Formula  Method  Remark  0 K thermochemical limit for the reaction [eV]
I atom loss on electron ionization of gaseous SnOI2 leaving a rearranged SnOI⁺ cation and 2 free electrons  ωB97M-V//ωB97X-D3(BJ)  not checked against measurements  9.22
gas-phase ion-pair dissociation e⁻ + WOI2 → WI2⁺ + O⁻ + e⁻  ωB97M-V//ωB97X-D3(BJ)  not checked against measurements  13.91
reaction SiF2(OH)(g) + e⁻ → SiF(OH)⁺(g) + F(g) + 2e⁻  r2SCAN-D4//ωB97X-D3(BJ)  not checked against measurements  14.36
electron-impact dissociative attachment of Ta(O)H2 gas forming Ta(O)H and H⁻  ωB97M-V//ωB97X-D3(BJ)  not checked against measurements; a ground state's spin is unsure  2.56
reaction TaCl4(OH)(g) + e⁻ → TaCl4⁺(g) + OH(g) + 2e⁻  PBE0-D3(BJ)//ωB97X-D3(BJ)  not checked against measurements  11.40
reaction TiClI(g) + e⁻ → TiCl⁺(g) + I(g) + 2e⁻  B2GP-PLYP-D3(BJ)//ωB97X-D3(BJ)  not checked against measurements  10.66
gas-phase ion-pair formation e⁻ + BH2(iPr) → BH(iPr)⁺ (rearranged) + H⁻ + e⁻  PBE0-D3(BJ)//ωB97X-D3(BJ)  not checked against measurements  10.30
gas-phase DEA pathway of RhCl2(OH) with RhCl2⁻ as the ionic fragment and OH as the neutral fragment  r2SCAN-D4//ωB97X-D3(BJ)  not checked against measurements; a ground state's spin is unsure  -0.75
the gas-phase dissociative electron attachment e⁻ + SnFBr3 → SnBr3⁻ + F  r2SCAN-D4//ωB97X-D3(BJ)  not checked against measurements  0.56
gas-phase dissociative ionization e⁻ + SnF4(NHMe2) → SnF4 + HNMe2⁺ + 2 e⁻  B2GP-PLYP-D3(BJ)//ωB97X-D3(BJ)  not checked against measurements  9.66
electron-impact dissociative attachment of GeCl2(PH3) gas forming GeCl(PH3) and Cl⁻  CCSD(T)//ωB97X-D3(BJ)  not checked against measurements  0.36
reaction GaCl2(NSi2H6)(g) + e⁻ → GaCl(NSi2H6)⁺(g) + Cl(g) + 2e⁻  B2GP-PLYP-D3(BJ)//ωB97X-D3(BJ)  not checked against measurements  11.50
gas-phase dissociative electron attachment e⁻ + SiMe(NHMe) → Si(NHMe) + CH3⁻  PBE0-D3(BJ)//ωB97X-D3(BJ)  not checked against measurements  3.09
reaction GaFCl2(g) + e⁻ → GaFCl⁺(g) + Cl(g) + 2e⁻  ωB97M-V//ωB97X-D3(BJ)  not checked against measurements  12.73
reaction BCl2(g) + e⁻ → BCl⁺(g) + Cl(g) + 2e⁻  CCSD(T)//ωB97X-D3(BJ)  not checked against measurements  13.28
the gas-phase ion-pair formation e⁻ + MoF5Cl → MoF5⁺ + Cl⁻ + e⁻  B2GP-PLYP-D3(BJ)//ωB97X-D3(BJ)  not checked against measurements  8.62
gas-phase dissociative electron attachment e⁻ + Zr(MeCp)2Me(OMe) → Zr(MeCp)2(OMe) + CH3⁻  ωB97M-V//ωB97X-D3(BJ)  not checked against measurements  2.49
gas-phase ion-pair dissociation e⁻ + RuFCl3 → RuFCl2⁺ + Cl⁻ + e⁻  ωB97M-V//ωB97X-D3(BJ)  not checked against measurements; a ground state's spin is unsure  8.70
the gas-phase dissociative electron attachment e⁻ + SnMe2(OH) → SnMe2⁻ + OH  ωB97M-V//ωB97X-D3(BJ)  not checked against measurements  2.10
gas-phase dissociative ionization e⁻ + Al2Me6 → AlMe3⁺ + AlMe3 + 2 e⁻  r2SCAN-D4//ωB97X-D3(BJ)  not checked against measurements  9.63
gas-phase dissociative electron attachment e⁻ + GeMe2(OH)2 → GeMe(OH)2 + CH3⁻  B2GP-PLYP-D3(BJ)//ωB97X-D3(BJ)  not checked against measurements  3.44
gas-phase dissociative electron attachment e⁻ + ZnCp → Zn + Cp⁻  ωB97M-V//ωB97X-D3(BJ)  not checked against measurements  -1.13
gas-phase dissociative ionization e⁻ + LaCl3(NHMe2) → LaCl3 + HNMe2⁺ + 2 e⁻  B2GP-PLYP-D3(BJ)//ωB97X-D3(BJ)  not checked against measurements  9.73
gas-phase dissociative electron attachment e⁻ + TaF5(PMe3) → TaF4(PMe3)⁻ (as loosely held pieces) + F  PBE0-D3(BJ)//ωB97X-D3(BJ)  not checked against measurements  5.13